* (2×1)-reconstructed Si(100) carrying one Cl on every dimer atom, etch step Cl2(g) → Cl (held as an anion, near the surface but with no covalent bond to it) + Cl (on a further Si and a further Si), with the surface's Si-Si parted (the first reaction of Cl2 near the Si-Si back bond of (*Si)SiCl3; once the site has reacted with 2 Cl2), periodic surface cell, 1.18 nm² in area: RPBE//r2SCAN+rVV10 (remark: not checked against measurements; includes the strain of a crowded layer) adsorption energy before reaction (negative if bound) 0.14 eV, reaction energy (from the separated reactants to the product) 1.39 eV